DFT results

formula, space group, case, method, remark, result
YAg2Ga2, I4/mmm, -, DFT-PBEsol, -, formation energy per atom -0.41 eV atom⁻¹
trigonal C3 Nb1 Ta1 W1, "P3m1, no. 156", -, HSE12s, -, electronic density of states near the Fermi level (within about 0.2 eV) 0.322 states/eV per atom
monoclinic Ag2 Hf1 Rb2 Te4, "C2/m, no. 12", -, SCAN, doubtful: it includes the strain energy of another functional's geometry, formation energy per atom -0.79 eV atom⁻¹
orthorhombic Al3 Fe5, "Cmmm, no. 65", -, DFT-r2SCAN, doubtful: it relaxed to a cell whose proportions differ from the given one's by over 8%, volume 12.5 Å^3/atom
rhombohedral ordered Mg0.25Hg0.5Zn0.25Te, "R3m, no. 160", "R3m ordering, 10% unlike pairs", DFT-r2SCAN, -, volume 33.3 Å^3/atom
hexagonal Ag6 Bi1 In2 Sb1, "P-6m2, no. 187", -, MACE-MPA-0 (machine-learned potential), -, volume 23.7 Å^3/atom
triclinic As2 O2 S1, "P1, no. 1", "P1 ordering, 67% unlike pairs", rev-vdW-DF2, doubtful: it relaxed to a cell whose proportions differ from the given one's by over 8%, volume 20.1 Å^3/atom
tetragonal Mo1 Pt1 Ta2, "P4/mmm, no. 123", -, DFT-PBEsol, -, formation energy per atom -0.37 eV atom⁻¹
tetragonal In1 Ir2 Mo1, "P4/mmm, no. 123", -, DFT-HSE06, -, formation energy per atom -0.28 eV atom⁻¹
Mg2Cd5STe6, Cm, -, PBE0-1/3, -, theoretical min. direct gap 2.916 eV
BaPtGe, P213, -3% biaxial strain in the (001) plane, PET-OMat-S (machine-learned potential), -, ΔE vs. the undeformed cell 7.335 meV/atom; direction-averaged in-plane stress σ_ip (positive for tension) -1.429 GPa
Zn3Ga2Se6, R3, +1% biaxial strain in the (10-10) plane, DFT-HSE06, -, theoretical min. direct gap 2.210 eV